Calculated properties

- monoclinic zinc metasilicate (ZnSiO₃) in C2/m: DFT (PBEsol) bulk modulus 180 GPa; vs observed: ZnSiO3 (clinopyroxene P21/c): bulk modulus 68 GPa (high-pressure phase)
- rutile manganous fluoride, Liᵢ (q = 0), supercell size: 24 atoms: DFT (PBE) largest shift of a host atom 0.192 Å
- orthorhombic Ga₃Sb₂As in Imm2, Sbᵢ (q = 0), supercell size: 30 atoms: r2SCAN meta-GGA largest shift of a host atom 1.304 Å
- LiHg3 in P63/mmc, neutral Li vacancy, under +1.2% of biaxial strain in the (0001) plane, 24-atom cell: DFT (PBEsol) mean outward shift of the defect site's first shell of neighbours -0.032 Å, largest shift of a host atom 0.054 Å
- rhombohedral Cs₆OBr₄ in R3̄c: SevenNet-0 (machine-learned potential) volume 45.6 Å³ per atom
- MoWSe4, Cr substituting for W in a sheet, 25% Cr: DFT (PBEsol) (remark: doubtful) electron affinity 4.00 eV
- rutile-type silicon(IV) oxide, (110) facet, 6.0 Å thick film: DFT (PBE) electron affinity 3.97 eV; vs observed: SiO2 (phase not stated): electron affinity 0.9 eV
- PtMn in P4/mmm: r2SCAN meta-GGA (remark: not the ground state) lattice constant a 2.951 Å, lattice constant c 3.454 Å, density 13.80 g/cm³, mean distance to the nearest neighbour 2.709 Å, shortest distance between two atoms 2.709 Å; vs observed: a = 2.83 Å (β', CuAu I type (L1_0), primitive tetragonal cell)
- trigonal MnCdTe₂ in P3̄m1, (101̄0) facet, 3.7 Å thick film: DFT (PBE) (remark: not the ground state) mean distance to the nearest neighbour 2.867 Å, distance between the film's outermost nuclei 2.047 Å, shortest distance between two atoms 2.812 Å
- tetragonal Rh₅Pt₃ in I4/mmm: revPBE (remark: doubtful: it includes the strain energy of another functional's geometry) energy of mixing from Rh and Pt in the Fm-3m structure -15.62 meV/atom
- monoclinic ZrHfN₂ in C2/m, C_N (next to 3 Hf and 3 Zr), C doping level: 12.5%: DFT (PBE) density of states within about 0.4 eV of the Fermi level 0.292 states/eV per atom
- monoclinic W₃Ti in C2/m: EAM (force field) volume 16.3 Å³ per atom